Calculated properties

GGA-PBEsol gives PbAlS$_2$F (P4/mmm) (+2.25% shear strain between [001] and [100]) (remark: without LO-TO splitting) a top zone-centre optical mode of 464 cm^-1.